Calculated properties

* bond scission of adsorbed CHOH that gives COH* and H* on ruthenium (10-15): harmonic transition-state theory on RPBE//rev-vdW-DF2 base-10 logarithm of the forward reaction rate constant in s⁻¹ at 200 °C 10.3, base-10 logarithm of the forward reaction rate constant in s⁻¹ at 300 °C 10.8, base-10 logarithm of the forward reaction rate constant in s⁻¹ at 400 °C 11.2, log₁₀(k_−1/s⁻¹), reverse step, per site with θ = 1 for each reacting adsorbate, T = 300 °C 6.6
* scission of chemisorbed RuO(OH) into adsorbed RuO2 and adsorbed H on CsCl-type RuSi(110) with Ru/Si termination: harmonic transition-state theory on rev-vdW-DF2 (remark: this method missed its lab check on barriers) base-10 logarithm of the forward reaction rate constant in s⁻¹ at 200 °C 3.5, base-10 logarithm of the forward reaction rate constant in s⁻¹ at 300 °C 5.2, base-10 logarithm of the forward reaction rate constant in s⁻¹ at 400 °C 6.4